First-principles data

r2SCAN+U and HSE06 run on MgFeP2O7 (space group P-1) finished: band center of the strongest IR absorption = 1101 cm⁻¹, intensity of the strongest IR band = 1378 km/mol, total intensity of the IR-active modes = 8168 km/mol, frequency of the highest polar LO mode = 1249 cm⁻¹
r2SCAN+rVV10 run on AgMg₂AlTe₄ (space group I-42m, No. 121) finished: dω/dP of the highest-frequency phonon = 7.7 cm-1/GPa, mode Grüneisen parameter of the highest-frequency phonon = 1.07, lowest mode Grüneisen constant from 50 cm-1 upwards = -1.1, B_0 = 43 GPa
r2SCAN+rVV10 run on KLaSiS₄ (space group P2₁, No. 4) (remark: without LO-TO splitting) finished: highest phonon wavenumber at q = 0 (without LO–TO splitting) = 565 cm⁻¹
r2SCAN+U run on La₃Fe₂O₁₀ (space group C2/m, No. 12) finished: V/N = 12.8 A^3/atom
r2SCAN+U run on SrNi(SO₄)₂ (space group R-3, No. 148), evaluated at temperature T = 300 K finished: κ_L = 2.5 W m⁻¹ K⁻¹, lattice thermal conductivity without isotope scattering = 2.5 W m⁻¹ K⁻¹, κ_L at 100 nm grain size = 2.1 W m⁻¹ K⁻¹, lattice component of thermal diffusivity = 1.1 mm²/s, volumetric heat capacity at constant volume = 2.35 MJ/(m³ K), specific-heat-weighted anharmonic phonon linewidth in percent of frequency = 2.5
r2SCAN+rVV10 run on CuInGa₄Te₈ (space group P-42m, No. 111) finished: per-axis rms displacement of Cu atoms from equilibrium at 298 K = 0.136 angstrom, per-axis rms displacement of In atoms from equilibrium at 298 K = 0.120 angstrom, per-axis rms displacement of Ga atoms from equilibrium at 298 K = 0.115 angstrom, per-axis rms displacement of Te atoms from equilibrium at 298 K = 0.112 angstrom
r2SCAN + SOC run on BaHf(PO₄)₂ (space group C2/m, No. 12), conduction electrons finished: Seebeck coefficient (1e+18 cm⁻³ doping, 600 K) = -710 μV/K, Seebeck coefficient (1e+19 cm⁻³ doping, 600 K) = -512 μV/K, Seebeck coefficient (1e+20 cm⁻³ doping, 600 K) = -317 μV/K, Seebeck coefficient (1e+21 cm⁻³ doping, 600 K) = -133 μV/K
r2SCAN+rVV10 run on Mo₃Te₂Se₄ (space group P-6m2, No. 187) finished: heat of formation = -0.57 eV per atom